{"compound": "orthorhombic PdSe2(001) covered by hexagonal MoSe2(0001)", "method": "r2SCAN+rVV10 with HSE06 band edges", "valence offset (film less substrate) [eV]": -0.457}
{"compound": "CuSi2N3", "space_group": "Cmc21, no. 36", "method": "r2SCAN+rVV10", "volume [Å³ per atom]": 9.8}